{"formula": "TaTiMo2Si4", "sg": "#6", "xc": "rev-vdW-DF2", "remark": "doubtful: it includes the strain energy of another functional's geometry", "formation energy [eV per atom]": -0.37}
{"formula": "Cs2MgH4", "sg": "#139", "xc": "PET-OMat-S+D3(BJ) (machine-learned potential)", "formation energy [eV per atom]": -0.31}
{"formula": "Cu2CdGeSeSTe2", "sg": "#8", "xc": "rev-vdW-DF2", "formation energy [eV per atom]": -0.28}
{"formula": "BaCaCdTe3", "sg": "Cmcm", "xc": "SevenNet-l3i5 (machine-learned potential)", "formation energy [eV per atom]": -1.29}
{"formula": "Hf3Zr3C", "sg": "#1", "xc": "PET-MAD-S 1.6 (machine-learned potential)", "formation energy [eV per atom]": -0.28}
{"formula": "Cs3RbAu2P2", "sg": "Pm", "xc": "r2SCAN+SOC", "formation energy [eV per atom]": -0.58}
{"formula": "YPtAs", "sg": "#186", "xc": "DFT-PBEsol", "formation energy [eV per atom]": -1.24}
{"formula": "Sc2Ag3", "sg": "I4/mmm", "xc": "DFT-r2SCAN", "formation energy [eV per atom]": -0.27}
{"formula": "Cd2Sn2S3Se", "sg": "#8", "xc": "DFT-PBEsol", "formation energy [eV per atom]": -0.49}
{"formula": "LaFCl2", "sg": "C2/c", "xc": "DFT-PBEsol", "formation energy [eV per atom]": -3.04}
{"formula": "Hf3Ru6InGa2", "sg": "#71", "xc": "MACE-MPA-0 (machine-learned potential)", "formation energy [eV per atom]": -0.56}
{"formula": "AgHg2GaSeS3", "sg": "#8", "xc": "DFT-HSE06", "formation energy [eV per atom]": -0.44}
{"formula": "Sc3IrGa2AlGe2", "sg": "#38", "xc": "DFT-PBEsol", "formation energy [eV per atom]": -0.86}
{"formula": "WSi", "sg": "#198", "xc": "PET-MAD-S 1.6 (machine-learned potential)", "formation energy [eV per atom]": -0.19}
{"formula": "AuAs", "sg": "#139", "xc": "DFT-r2SCAN", "formation energy [eV per atom]": 0.10}
{"formula": "Zr2PtPdGa2", "sg": "#187", "xc": "DFT (LDA)", "remark": "doubtful: it includes the strain energy of another functional's geometry", "formation energy [eV per atom]": -0.88}